First-principles data

- Zr3ClF5, sheet: DFT-PBEsol (remark: doubtful: the cell and its end members may not have kept one structure) energy of mixing from ZrCl2 and ZrF2 as such sheets -3.034 meV/atom